First-principles data

Crystal & Symmetry & System & Functional & Remark & Magnetic moment [μB per atom] \\
\hline
Mg$_{2}$Mn$_{5}$Se$_{2}$Te$_{5}$ & R3m & - & HSE & not the ground state & 1.79 \\
Li₃CeBi₂ & P3̄m1 & +0.75% biaxial strain in the (10-10) plane & GGA-PBEsol & - & 0.17 \\